First-principles data

BiTaTe4 (C2/m, #12) by MS0 => D(E) averaged from about 0.2 eV below to about 0.2 eV above E_F 0.316 states/eV per atom
Cu2ScInO4 (R-3m, #166) by HSE06 => formation energy per atom -1.88 eV atom⁻¹
Hg5STe4 (Imm2, #44), +2% biaxial strain in the (010) plane by Stillinger-Weber (force field) => mean atomic volume 32.3 Å3/atom
Ba3Ta2CrO9 (P-3m1, #164), -1% uniaxial strain along [0001] by HSE06 => D(E) averaged from about 0.4 eV below to about 0.4 eV above E_F 0.106 states/eV per atom, spin polarisation of the electronic states near the Fermi level -89.76 %, largest local spin magnetic moment μ_spin 2.444 Bohr magnetons
Ba2PtCuSb2 (P-6m2, #187) by TPSS => D(E) averaged from about 0.2 eV below to about 0.2 eV above E_F 0.414 states/eV per atom
BaCa5O6 (C2/m, #12), +3% biaxial strain in the (001) plane, other dimensions held by HSE06 => theoretical energy band gap 4.85 eV
SnZnSe2 (I-42d, #122) by WC => formation energy per atom -0.37 eV atom⁻¹
RuAsSe (P2_1, #4) by PET-OMAD-S (machine-learned potential) => formation energy per atom -0.46 eV atom⁻¹